Simulation summary

atomic F adsorbed on bare Ni(100), coverage 1.04 per nm² by vdW-DF2 -> shortest interfacial F-Ni bond, adsorbate F to substrate Ni 1.98 angstrom